Simulation summary

the Sn impurity in Al$_{32}$Ga$_{16}$N$_{48}$ strained by +2% was studied in HSE (32% exact exchange), where its ΔE vs. unstrained binaries equals 17 meV per cation.
Within HSE (32% exact exchange), Sn in Al28Ga20N48 at +1% strain is found to have a ΔE vs. unstrained binaries of 8 meV per cation.
Within HSE (32% exact exchange), the Si impurity in Al$_{43}$Ga$_{5}$N$_{48}$ strained by −1.5% is found to have a ΔE vs. unstrained binaries of 30 meV per cation.
the C impurity in Al$_{45}$In$_{3}$N$_{48}$ strained by +1% was studied in HSE (32% exact exchange), where its ΔE vs. unstrained binaries equals 38 meV per cation.
the S impurity in Al$_{48}$N$_{48}$ strained by +1.3% was studied in HSE (32% exact exchange), where its ΔE vs. unstrained binaries equals 0 meV per cation.
Se in Al22Ga21In5N48 was studied in HSE (32% exact exchange), where its ΔE vs. unstrained binaries equals 57 meV per cation.
C in Al12Ga33In3N48 was studied in HSE (32% exact exchange), where its ΔE vs. unstrained binaries equals 34 meV per cation.
Within HSE (32% exact exchange), Ge in Al24Ga24N48 is found to have a ΔE vs. unstrained binaries of 11 meV per cation.
Within HSE (32% exact exchange), Se in Al42Ga6N48 at −1% strain is found to have a ΔE vs. unstrained binaries of 18 meV per cation.
Within HSE (32% exact exchange), the C impurity in Al$_{22}$Ga$_{26}$N$_{48}$ strained by −0.5% is found to have a ΔE vs. unstrained binaries of 17 meV per cation.
the S impurity in Al$_{45}$Ga$_{3}$N$_{48}$ was studied in HSE (32% exact exchange), where its ΔE vs. unstrained binaries equals 2 meV per cation.